## SiO2(101) (α-cristobalite, 4.9 single silanols/nm²), band of the O-H stretch of hydrogen-bonded OH bonded to Ge (the lower in wavenumber of 2 such; one mode per cell) at the reacting site after the step Ge-O-H* + Hf(NMe2)4 → Ge-O-Hf(NMe2)3* + HNMe2 (earlier: GeCl4 binds at O-H and loses Cl as HCl, then H2O replaces the grafted group's Cl with OH, releasing HCl (three times)), A_cell = 1.6 nm²
DFT (PBEsol) results
remark: such values missed their lab check in r2SCAN+rVV10; the product may have lower forms
harmonic vibrational wavenumber ν̃: 2631 cm⁻¹